Simulation summary

The reaction Mo(cht)(CO)3 → Mo(cht)(CO)2* + CO* (Mo(cht)(CO)3 = tricarbonyl(cycloheptatriene)molybdenum) at a full inhibitor layer of acetylacetone (enol) (bound by Hacac → C5H7O2* + ½ H2; 3.4 per nm²) on bare (100) face of TiN (10 Pa gas pressure, 1.78 nm² cell) was studied in transition-state theory on optB88-vdW//r2SCAN+rVV10 (remark: not checked against measurements; from a constrained structure, not a true saddle; its electronic state is in doubt; the final products' energy is unknown; with estimated vibrations), where its log10 of the net rate per site in s⁻¹ at 150 °C, ignoring competing reactions equals -46.9, its log10 of the net rate per site in s⁻¹ at 250 °C, ignoring competing reactions equals -38.6 and its log10 of the net rate per site in s⁻¹ at 350 °C, ignoring competing reactions equals -32.9.
The reaction Hf(NMe2)4 → Hf(NMe2)3* + NMe2* (Hf(NMe2)4 = tetrakis(dimethylamido)hafnium) at a full inhibitor layer of octylphosphonic acid (bound by OctPO3H2 → PC8H18O3* + ½ H2; 5.4 per nm²), less one molecule per cell, on W(110) (clean surface) (10 Pa gas pressure, 1.48 nm² cell) was studied in transition-state theory on optB88-vdW//r2SCAN+rVV10 (remark: not checked against measurements; a surface atom is drawn up, over an unknown barrier; from a constrained structure, not a true saddle; the final products' energy is unknown; the inhibitors move aside, over an unknown barrier; the reference layer relaxed to a lower form; with estimated vibrations), where its log10 of the net rate per site in s⁻¹ at 150 °C, ignoring competing reactions equals -117.8, its log10 of the net rate per site in s⁻¹ at 250 °C, ignoring competing reactions equals -96.6 and its log10 of the net rate per site in s⁻¹ at 350 °C, ignoring competing reactions equals -82.2.
The reaction [C12H28NSi]* + Ru(EtCp)2 → EtCp* + [C12H28NSi]Ru(EtCp)* (Ru(EtCp)2 = bis(ethylcyclopentadienyl)ruthenium) at a full inhibitor layer of (dimethylamino)dimethyl(octyl)silane (bound by SiMe2(nOct)(NMe2) → SiC12H28N* + ½ H2; 1.9 per nm²) on bare Ru(0001) (1.57 nm² cell, gas at 10 Pa) was studied in transition-state theory on r2SCAN+rVV10 (remark: not checked against measurements; from a constrained structure, not a true saddle; the final products' energy is unknown; with estimated vibrations), where its log10 of the net rate per site in s⁻¹ at 150 °C, ignoring competing reactions equals -41.7, its log10 of the net rate per site in s⁻¹ at 250 °C, ignoring competing reactions equals -34.0 and its log10 of the net rate per site in s⁻¹ at 350 °C, ignoring competing reactions equals -28.8.
Within transition-state theory on rev-vdW-DF2//r2SCAN+rVV10, the reaction Co(CO)3(NO) → Co(CO)3* + NO* at a full inhibitor layer of butanethiol (bound by BuSH → C4H9S* + ½ H2; 6.1 per nm²), less one molecule per cell, on Cu(111) (clean surface) (10 Pa gas pressure, 1.48 nm² cell) (remark: not checked against measurements; a higher saddle may lie on the way; no saddle was found; the product can fall back, so it assumes a further step that takes 1 s; the products lie above the transition state; with estimated vibrations) is found to have a log10 of the net rate per site in s⁻¹ at 150 °C, ignoring competing reactions of -29.4, a log10 of the net rate per site in s⁻¹ at 250 °C, ignoring competing reactions of -26.3 and a log10 of the net rate per site in s⁻¹ at 350 °C, ignoring competing reactions of -24.1.
Within transition-state theory on rev-vdW-DF2//r2SCAN+rVV10, the reaction Hf(NEtMe)4 → HfC12H32N4(H)* (in which the surface's O-H bond parts, with what it took from the surface in brackets; Hf(NEtMe)4 = tetrakis(ethylmethylamido)hafnium) at a full inhibitor layer of trimethoxy(propyl)silane (bound by Si(nPr)(OMe)3 + H* → SiC5H13O2* + CH4O; 2.5 per nm²) on amorphous HfO2 with 6.7 OH per nm² (1.19 nm² cell, gas at 10 Pa) (remark: not checked against measurements; an unconfirmed saddle; one patch of a glass that a learned potential made; other bonds change too; the product can fall back, so it assumes a further step that takes 1 s; with estimated vibrations) is found to have a log10 of the net rate per site in s⁻¹ at 250 °C, ignoring competing reactions of -23.8 and a log10 of the net rate per site in s⁻¹ at 350 °C, ignoring competing reactions of -22.9.
The reaction Ru(PhEt)(Et-chd) → Ru(PhEt)* + Et-chd (Ru(PhEt)(Et-chd) = (1-ethyl-1,4-cyclohexadiene)(ethylbenzene)ruthenium) at a full inhibitor layer of butylphosphonic acid (bound by BuPO3H2 + OH* → PC4H10O3* + H2O; 0.7 per nm²) on SiOCH model surface of methylated a-SiO2 (2.8 Si-CH3/nm², 1.4 OH/nm²) (10 Pa gas pressure, 1.45 nm² cell) was studied in transition-state theory on r2SCAN+rVV10 (remark: not checked against measurements; no saddle was found; one patch of a glass that a learned potential made; the products lie above the transition state; the slab may have a lower form; with estimated vibrations), where its log10 of the net rate per site in s⁻¹ at 150 °C, ignoring competing reactions equals -35.5, its log10 of the net rate per site in s⁻¹ at 250 °C, ignoring competing reactions equals -27.9 and its log10 of the net rate per site in s⁻¹ at 350 °C, ignoring competing reactions equals -22.7.
The reaction Si-H* + MoF6 → Si-F* + MoHF5 on hydrogen-passivated Si0.5Ge0.5(100)-(2×1) surface with a single H on every dimer atom (10 Pa gas pressure, 1.22 nm² cell) was studied in transition-state theory on optB88-vdW//r2SCAN+rVV10 (remark: r2SCAN+rVV10 missed its lab check on sticking probabilities; an electron probably moves on adsorption; one random arrangement of the alloy; the path was followed in a higher electronic state), where its log10 of the net rate per site in s⁻¹ at 150 °C, ignoring competing reactions equals -3.2, its log10 of the net rate per site in s⁻¹ at 250 °C, ignoring competing reactions equals -2.5, its log10 of the net rate per site in s⁻¹ at 350 °C, ignoring competing reactions equals -2.1 and its log10 of the net rate per site in s⁻¹ at 450 °C, ignoring competing reactions equals -1.7.
The reaction O-H* + Ru(EtCp)(dmpd) → O-Ru(EtCp)* + Hdmpd (Ru(EtCp)(dmpd) = (2,4-dimethylpentadienyl)(ethylcyclopentadienyl)ruthenium) on hydroxylated monoclinic ZrO2(-111), with 4.5 bridging OH per nm² (1.33 nm² cell, gas at 10 Pa) was studied in transition-state theory on rev-vdW-DF2//r2SCAN+rVV10 (remark: this method missed its lab check on sticking probabilities), where its log10 of the net rate per site in s⁻¹ at 150 °C, ignoring competing reactions equals -7.3, its log10 of the net rate per site in s⁻¹ at 250 °C, ignoring competing reactions equals -5.9, its log10 of the net rate per site in s⁻¹ at 350 °C, ignoring competing reactions equals -5.0 and its log10 of the net rate per site in s⁻¹ at 450 °C, ignoring competing reactions equals -4.3.
The reaction CoCp2 → C10H9Co* + H* (by C-H scission; CoCp2 = bis(cyclopentadienyl)cobalt) on Mo(110) (clean surface) (10 Pa gas pressure, 1.12 nm² cell) was studied in transition-state theory on optB88-vdW//r2SCAN+rVV10 (remark: r2SCAN+rVV10 missed its lab check on sticking probabilities; crowded by its periodic images; the adsorbed molecule has a nearly broken bond), where its log10 of the net rate per site in s⁻¹ at 150 °C, ignoring competing reactions equals 4.3, its log10 of the net rate per site in s⁻¹ at 250 °C, ignoring competing reactions equals 4.2, its log10 of the net rate per site in s⁻¹ at 350 °C, ignoring competing reactions equals 4.2 and its log10 of the net rate per site in s⁻¹ at 450 °C, ignoring competing reactions equals 4.2.
The reaction Ru(EtCp)* + H2 → RuH* + EtCpH on β-Si3N4(0001) with 6.0 OH and 6.0 NH per nm², carrying the product of O-H* + Ru(EtCp)(dmpd) → O-Ru(EtCp)* + Hdmpd (10 Pa gas pressure, 1.50 nm² cell) was studied in transition-state theory on HSE06-D3(BJ)//r2SCAN+rVV10 (remark: not checked against measurements; a lower path may exist; a structure isn't fully relaxed; includes a rearrangement of the surface; the product can fall back, so it assumes a further step that takes 1 s; the reference surface relaxed to a lower form; the slab has a lower form; with estimated vibrations), where its log10 of the net rate per site in s⁻¹ at 150 °C, ignoring competing reactions equals -14.5, its log10 of the net rate per site in s⁻¹ at 250 °C, ignoring competing reactions equals -14.0, its log10 of the net rate per site in s⁻¹ at 350 °C, ignoring competing reactions equals -13.6 and its log10 of the net rate per site in s⁻¹ at 450 °C, ignoring competing reactions equals -13.4.
Within transition-state theory on HSE06-D3(BJ)//r2SCAN+rVV10, the reaction MoOF3* + H2 → MoHF3(OH)* on amorphous WO3 with 4.1 OH per nm² (a model of tungsten's native oxide), carrying the product of O-H* + MoOF4 → O-MoOF3* + HF (1.46 nm² cell, gas at 10 Pa) (remark: not checked against measurements; from a constrained structure, not a true saddle; one patch of a glass that a learned potential made; the precursor's own reaction is doubtful; the product can fall back, so it assumes a further step that takes 1 s; with estimated vibrations) is found to have a log10 of the net rate per site in s⁻¹ at 150 °C, ignoring competing reactions of -23.5, a log10 of the net rate per site in s⁻¹ at 250 °C, ignoring competing reactions of -20.8, a log10 of the net rate per site in s⁻¹ at 350 °C, ignoring competing reactions of -19.3 and a log10 of the net rate per site in s⁻¹ at 450 °C, ignoring competing reactions of -18.3.
The reaction C8H17S* + H2 → OctSH + H* at a full inhibitor layer of 1-octanethiol (bound by OctSH + OH* → C8H17S* + H2O; 4.5 per nm²) on amorphous Al2O3 with 7.2 OH per 100 Å² of surface (10 Pa gas pressure, 1.11 nm² cell) was studied in transition-state theory on r2SCAN+rVV10 (remark: this method missed its lab check on layers' densities and losses; one patch of a glass that a learned potential made; the loss may only thin the layer; the slab has a lower form), where its log10 of the net rate per site in s⁻¹ at 150 °C, ignoring competing reactions equals -14.3, its log10 of the net rate per site in s⁻¹ at 250 °C, ignoring competing reactions equals -11.1, its log10 of the net rate per site in s⁻¹ at 350 °C, ignoring competing reactions equals -8.9 and its log10 of the net rate per site in s⁻¹ at 450 °C, ignoring competing reactions equals -7.3.